DFT results

## amorphous SiO2 with 4.1 OH/nm², reaction [C2H3O2]* + Ru(chd)(CO)3 → [C2H3O2]Ru(chd)(CO)2* + CO (Ru(chd)(CO)3 = tricarbonyl(1,3-cyclohexadiene)ruthenium) at a full inhibitor layer of acetic acid (bound by AcOH + OH* → C2H3O2* + H2O; 3.4 per nm²), less one molecule per cell,, 1.45 nm² cell, gas at 10 Pa
transition-state theory on HSE06-D3(BJ)//r2SCAN+rVV10 results
remark: not checked against measurements; from a constrained structure, not a true saddle; one patch of a glass that a learned potential made; the slab has a lower form; with estimated vibrations
log10[k(250 °C)/s⁻¹] for the adsorbed precursor state reacting: -3.2

## Ru (0001), bare, reaction AlMe3 → AlMe2* + Me* (AlMe3 = trimethylaluminium) at a full inhibitor layer of acetic acid (bound by AcOH → C2H3O2* + ½ H2; 7.6 per nm²), 1.57 nm² cell, gas at 10 Pa
transition-state theory on optB88-vdW//r2SCAN+rVV10 results
remark: not checked against measurements; from a constrained structure, not a true saddle; the inhibitors move aside, over an unknown barrier; with estimated vibrations
log10[k(250 °C)/s⁻¹] for the adsorbed precursor state reacting: -21.1

## Mo (110), bare, reaction imidazole → N2C3H3* + H* (by N-H scission), 1.12 nm² cell, gas at 10 Pa
transition-state theory on rev-vdW-DF2//r2SCAN+rVV10 results
remark: this method missed its lab check on sticking probabilities; with estimated vibrations
log10[k(250 °C)/s⁻¹] for the adsorbed precursor state reacting: 5.9

## amorphous HfO2 with 6.7 OH/nm², reaction O-H* + HfCp2Me2 → O-Hf(C5H5)Me2* + CpH (HfCp2Me2 = bis(cyclopentadienyl)dimethylhafnium) at a full inhibitor layer of bis(dimethylamino)dimethylsilane (bound by SiMe2(NMe2)2 + H* → SiC4H12N* + C2H7N; 1.7 per nm²), 1.19 nm² cell, gas at 10 Pa
transition-state theory on HSE06-D3(BJ)//r2SCAN+rVV10 results
remark: not checked against measurements; an upper limit; from a constrained structure, not a true saddle; includes a rearrangement of the surface; one patch of a glass that a learned potential made; the true top may be higher; with estimated vibrations
log10[k(250 °C)/s⁻¹] for the adsorbed precursor state reacting: -13.5

## W (110), bare, reaction MoCl5 → MoCl4* + Cl* at a full inhibitor layer of methanethiol (bound by MeSH → CH3S* + ½ H2; 8.1 per nm²), less one molecule per cell,, 1.48 nm² cell, gas at 10 Pa
transition-state theory on rev-vdW-DF2//r2SCAN+rVV10 results
remark: not checked against measurements; each molecule is taken to wait as the bound ion; the adsorbed precursor is ionized, so this holds only at about one per cell; the reference layer relaxed to a lower form; with estimated vibrations
log10[k(400 °C)/s⁻¹] for the adsorbed precursor state reacting: 1.6

## amorphous Si3N4 with surface densities of 4.3 NH2 and 4.3 NH per nm², reaction [C2F3O2]* + Hf(NMe2)4 → NMe2* + [C2F3O2]Hf(NMe2)3 (Hf(NMe2)4 = tetrakis(dimethylamido)hafnium) at a full inhibitor layer of CF3COOH (bound by CF3COOH + NH2* → C2O2F3* + NH3; 3.4 per nm²), 1.16 nm² cell, gas at 10 Pa
transition-state theory on ωB97M-V//r2SCAN+rVV10 results
remark: not checked against measurements; an unconfirmed saddle; its edge-sharing tetrahedra may be unusually reactive; one patch of a glass that a learned potential made; the slab has a lower form; with estimated vibrations
log10[k(250 °C)/s⁻¹] for the adsorbed precursor state reacting: -16.5

## amorphous Al2O3 with 7.2 OH/nm², reaction Mo(CO)6 → Mo(CO)5* + CO at a full inhibitor layer of aniline (bound by aniline + OH* → C6H6N* + H2O; 4.5 per nm²), 1.11 nm² cell, gas at 10 Pa
transition-state theory on optB88-vdW//r2SCAN+rVV10 results
remark: not checked against measurements; from a constrained structure, not a true saddle; one patch of a glass that a learned potential made; the slab has a lower form; with estimated vibrations
log10[k(250 °C)/s⁻¹] for the adsorbed precursor state reacting: -62.7

## TiN(111), with a full layer of O in the places of the next N, and H on one O in three, reaction H2 → H* + H*, 0.93 nm² cell, gas at 10 Pa
transition-state theory on optB88-vdW//r2SCAN+rVV10 results
remark: r2SCAN+rVV10 missed its lab check on barriers; with estimated vibrations
log10[k(250 °C)/s⁻¹] for the adsorbed precursor state reacting: -15.4

## Cu (111), bare, reaction HfCp(NMe2)3 → Hf(C5H5)(NMe2)2* + NMe2* (HfCp(NMe2)3 = (cyclopentadienyl)tris(dimethylamido)hafnium) at a full inhibitor layer of HCOOH (bound by HCOOH → CHO2* + ½ H2; 6.7 per nm²), less one molecule per cell,, 1.48 nm² cell, gas at 10 Pa
transition-state theory on optB88-vdW//r2SCAN+rVV10 results
remark: not checked against measurements; the inhibitors move aside, over an unknown barrier; with estimated vibrations
log10[k(250 °C)/s⁻¹] for the adsorbed precursor state reacting: 6.4